At the DFT-HSE06 level, Nb3Mo4Cu [I4/mmm, tetragonal] shows a lowest zone-centre optic mode frequency (negative when imaginary) of 95.43 cm-1.

According to DFT-r2SCAN, CsRb3Au2Bi2 [Pm, monoclinic] has a conduction-band effective mass of 0.24 m0.

At the DFT-PBEsol level, CdZnSn2As4 [I-4, tetragonal] (at 4.5 GPa) shows a lowest zone-centre optic mode frequency (negative when imaginary) of 36.43 cm-1.

According to DFT-PBEsol, ordered MgS0.25Te0.75 [Cm, monoclinic] (+2% (001) biaxial strain, out-of-plane dimension fixed) has a strain energy of 6.460 meV per atom and a mean in-plane stress σ_∥ (positive = tensile) of 1.644 GPa.